First-principles data

Crystal & Case & Method & Remark & Result \\
\hline
0°-aligned BN/BN bilayer (bottom layer Ab, top layer Bc) & sites lettered from the bottom, anions in capitals, doped by two symmetric gates, carriers at 300 K, atoms held fixed & LDA & not checked against measurements & share of the carriers on layer 1 from the bottom with 3×10¹³ holes per cm² 0.69; share of the carriers on layer 2 from the bottom with 3×10¹³ holes per cm² 0.31; share of the carriers on layer 1 from the bottom with 1×10¹³ holes per cm² 0.82; share of the carriers on layer 2 from the bottom with 1×10¹³ holes per cm² 0.18; share of the carriers on layer 1 from the bottom with 0.3×10¹³ holes per cm² 0.88; share of the carriers on layer 2 from the bottom with 0.3×10¹³ holes per cm² 0.12 \\
an antiparallel bilayer of MoSe2 on WSe2 in AbA BaB stacking & sites lettered from the bottom, anions in capitals, strained to a common lattice, doped by two symmetric gates, carriers at 300 K, atoms held fixed & rev-vdW-DF2 & not checked against measurements & share of the carriers on layer 1 from the bottom with 3×10¹³ holes per cm² 0.60; share of the carriers on layer 2 from the bottom with 3×10¹³ holes per cm² 0.40; share of the carriers on layer 1 from the bottom with 1×10¹³ holes per cm² 0.61; share of the carriers on layer 2 from the bottom with 1×10¹³ holes per cm² 0.39; share of the carriers on layer 1 from the bottom with 0.3×10¹³ holes per cm² 0.61; share of the carriers on layer 2 from the bottom with 0.3×10¹³ holes per cm² 0.39 \\
H-stacked WS2-on-MoS2 bilayer in metal-over-metal (AbA CbC) registry & sites lettered from the bottom, anions in capitals, strained to a common lattice, doped by two symmetric gates, carriers at 300 K, atoms held fixed & r2SCAN+rVV10 & not checked against measurements & share of the carriers on layer 1 from the bottom with 3×10¹³ holes per cm² 0.42; share of the carriers on layer 2 from the bottom with 3×10¹³ holes per cm² 0.58; share of the carriers on layer 1 from the bottom with 1×10¹³ holes per cm² 0.40; share of the carriers on layer 2 from the bottom with 1×10¹³ holes per cm² 0.60; share of the carriers on layer 1 from the bottom with 0.3×10¹³ holes per cm² 0.39; share of the carriers on layer 2 from the bottom with 0.3×10¹³ holes per cm² 0.61 \\
a 4-layer stack of WSe2 in AbA BcB CaC AbA stacking & sites lettered from the bottom, anions in capitals, doped by two symmetric gates, carriers at 300 K, atoms held fixed & rev-vdW-DF2 & not checked against measurements & share of the carriers on layer 1 from the bottom with 3×10¹³ holes per cm² 0.13; share of the carriers on layer 2 from the bottom with 3×10¹³ holes per cm² 0.26; share of the carriers on layer 3 from the bottom with 3×10¹³ holes per cm² 0.33; share of the carriers on layer 4 from the bottom with 3×10¹³ holes per cm² 0.28; share of the carriers on layer 1 from the bottom with 1×10¹³ holes per cm² 0.06; share of the carriers on layer 2 from the bottom with 1×10¹³ holes per cm² 0.27 \\
AbA-CaC-AbA polytype of 3-layer MoSe2 & sites lettered from the bottom, anions in capitals, doped by two symmetric gates, carriers at 300 K, atoms held fixed & r2SCAN+rVV10 & not checked against measurements & share of the carriers on layer 1 from the bottom with 3×10¹³ holes per cm² 0.25; share of the carriers on layer 2 from the bottom with 3×10¹³ holes per cm² 0.49; share of the carriers on layer 3 from the bottom with 3×10¹³ holes per cm² 0.25; share of the carriers on layer 1 from the bottom with 1×10¹³ holes per cm² 0.23; share of the carriers on layer 2 from the bottom with 1×10¹³ holes per cm² 0.54; share of the carriers on layer 3 from the bottom with 1×10¹³ holes per cm² 0.23 \\
a 3-layer stack of WS2 in AbA BcB CaC stacking & sites lettered from the bottom, anions in capitals, doped by two symmetric gates, carriers at 300 K, atoms held fixed & LDA & not checked against measurements & share of the carriers on layer 1 from the bottom with 3×10¹³ holes per cm² 0.17; share of the carriers on layer 2 from the bottom with 3×10¹³ holes per cm² 0.53; share of the carriers on layer 3 from the bottom with 3×10¹³ holes per cm² 0.30; share of the carriers on layer 1 from the bottom with 1×10¹³ holes per cm² 0.16; share of the carriers on layer 2 from the bottom with 1×10¹³ holes per cm² 0.56; share of the carriers on layer 3 from the bottom with 1×10¹³ holes per cm² 0.29 \\